DFT results

At the r2SCAN meta-GGA level, half-Heusler PtSnZr (1 1 1) (Sn termination above Pt and, on the other side, Zr termination above Pt) shows a γ_avg of 1.71 J/m², an unoccupied surface-state position below the conduction band edge of 0.45 eV and a half the trace of the mean surface stress tensor (tensile positive) of 0.4 N/m.

According to r2SCAN meta-GGA, the (001) surface of Sr2Nb5O9 (space group P4/mmm) (ending in half a plane of Sr over O and, on the other side, ending in half a plane of Sr over 2 O) has a γ_avg of 1.30 J/m² and a half the trace of the mean surface stress tensor (tensile positive) of 1.6 N/m.

At the r2SCAN meta-GGA level, Ruddlesden–Popper O10Sr4V3 (1 0 3) (VO termination above SrO and, on the other side, SrO termination above O) shows a γ_avg of 1.44 J/m² and a half the trace of the mean surface stress tensor (tensile positive) of 0.9 N/m.

According to r2SCAN meta-GGA, hexagonal B2Co3Lu (11-20) (space group P6/mmm) (LuCoB2 termination above 2 Co and, on the other side, 2 Co termination above LuCoB2) has a γ_avg of 2.88 J/m² and a half the trace of the mean surface stress tensor (tensile positive) of -1.9 N/m.

At the r2SCAN meta-GGA level, orthorhombic Ba2CoCu2O7Y (0 0 1) (space group Pmmm) (Cu termination above 2 O and, on the other side, Ba termination above O) shows a γ_avg of 0.93 J/m² and a half the trace of the mean surface stress tensor (tensile positive) of 1.1 N/m.

At the r2SCAN meta-GGA level, orthorhombic AuS4V2 (0 3 1) (space group Imm2) (S termination above S and V and, on the other side, V termination above S and Au) shows a γ_avg of 0.79 J/m² and a half the trace of the mean surface stress tensor (tensile positive) of 1.0 N/m.

According to r2SCAN meta-GGA, cubic O3RuSr (1 0 0) (SrO termination above RuO2 and, on the other side, RuO2 termination above SrO) has a γ_avg of 1.20 J/m² and a half the trace of the mean surface stress tensor (tensile positive) of 2.7 N/m.

According to r2SCAN meta-GGA, orthorhombic B2Ir3 (0 1 1) (space group Imma) (Ir termination above IrB and, on the other side, IrB termination above Ir) has a γ_avg of 2.76 J/m² and a half the trace of the mean surface stress tensor (tensile positive) of 3.7 N/m.

At the r2SCAN meta-GGA level, the (100) surface of Nb6Co16Si7 (space group Fm-3m) (ending in 4 Si over Nb and, on the other side, ending in Nb over 4 Co) shows a γ_avg of 3.02 J/m² and a half the trace of the mean surface stress tensor (tensile positive) of 1.9 N/m.

At the r2SCAN meta-GGA level, cubic Ga12PdY4 (1 0 0) (space group Im-3m) (half a layer of Ga termination above Y4Ga2 and, on the other side, half a layer of Ga termination above PdGa8) shows a γ_avg of 1.24 J/m² and a half the trace of the mean surface stress tensor (tensile positive) of 1.3 N/m.

At the r2SCAN+rVV10 level, monoclinic InTe5 (0 0 1) (space group Cm) (Te termination above Te, Te and Te and, on the other side, Te termination above In, Te and Te) shows a γ_avg of 0.33 J/m² and a half the trace of the mean surface stress tensor (tensile positive) of 0.8 N/m.

According to r2SCAN meta-GGA, orthorhombic Ni4SbSn3 (0 0 1) (space group Pmm2) (Sn termination above 2 Ni and, on the other side, Sb termination above 2 Ni) has a γ_avg of 1.21 J/m² and a half the trace of the mean surface stress tensor (tensile positive) of -0.2 N/m.

According to r2SCAN+rVV10, monoclinic Ag2GeHgSSe3 (1 1 0) (space group Cm) (half a layer of Hg termination above Se) has a γ_avg of 0.39 J/m² and a half the trace of the mean surface stress tensor (tensile positive) of 0.1 N/m.

At the r2SCAN meta-GGA level, triclinic ordered Hf0.875Zr0.125O2 (0 0 1) (space group P-1) (2 O termination above 2 Hf, 2 O, 2 O, 2 Hf, 2 O, 2 O and HfZr and, on the other side, 2 O termination above HfZr) shows a γ_avg of 1.60 J/m², an ESS − EV (filled surface states) of 0.18 eV and a half the trace of the mean surface stress tensor (tensile positive) of 1.7 N/m.

According to r2SCAN meta-GGA, the (110) surface of YRu4Sn6 (space group I-42m) (ending in RuSn over 2 Sn and, on the other side, ending in YRu2Sn2 over RuSn) has a γ_avg of 1.31 J/m² and a half the trace of the mean surface stress tensor (tensile positive) of 0.7 N/m.

According to r2SCAN meta-GGA, monoclinic CoNi5 (2 0 -1) (space group C2/m) (CoNi2 termination above 3 Ni and, on the other side, 3 Ni termination above CoNi2) has a γ_avg of 2.18 J/m² and a half the trace of the mean surface stress tensor (tensile positive) of 2.2 N/m.

According to r2SCAN meta-GGA, hexagonal ScTe (10-11) (space group P63/mmc) (Sc termination above Te and, on the other side, Te termination above Sc and Te) has a γ_avg of 0.65 J/m² and a half the trace of the mean surface stress tensor (tensile positive) of 0.7 N/m.

At the r2SCAN meta-GGA level, trigonal Ga2La2NiPd3 (0001) (space group P3m1) (La termination above Pd, Ga, Pd, La and Pd and, on the other side, Ni termination above Ga) shows a γ_avg of 1.12 J/m² and a half the trace of the mean surface stress tensor (tensile positive) of 0.0 N/m.

At the r2SCAN meta-GGA level, the (111) surface of LaIrSi (space group P213) (ending in 3 La over 3 Ir and, on the other side, ending in 3 Si over Ir) shows a γ_avg of 1.54 J/m² and a half the trace of the mean surface stress tensor (tensile positive) of 0.6 N/m.

At the r2SCAN meta-GGA level, cubic Laves phase Co2Hf (1 1 0) (half a layer of Co termination above HfCo) shows a γ_avg of 2.63 J/m² and a half the trace of the mean surface stress tensor (tensile positive) of 1.2 N/m.

At the r2SCAN meta-GGA level, tetragonal AsNdORu (0 0 1) (space group P4/nmm) (As termination above 2 Ru and, on the other side, Nd termination above 2 O) shows a γ_avg of 1.26 J/m² and a half the trace of the mean surface stress tensor (tensile positive) of -1.0 N/m.

According to r2SCAN meta-GGA, the (001) surface of LaRhP (space group I41md) (ending in half a plane of La over P and, on the other side, ending in half a plane of La over Rh) has a γ_avg of 1.53 J/m² and a half the trace of the mean surface stress tensor (tensile positive) of -0.1 N/m.

According to r2SCAN meta-GGA, quadruple perovskite CaCu3O12Ru4 (2 1 1) (O termination above CaRu (out of CaCuRu2), O, O and O and, on the other side, O termination above CuRu (out of CaCuRu2) and O) has a γ_avg of 1.52 J/m² and a half the trace of the mean surface stress tensor (tensile positive) of 1.0 N/m.

According to r2SCAN meta-GGA, tetragonal MgNbPd6 (1 0 1) (space group P4/mmm) (2 Pd termination above NbPd and, on the other side, MgPd termination above 2 Pd) has a γ_avg of 1.96 J/m² and a half the trace of the mean surface stress tensor (tensile positive) of 1.6 N/m.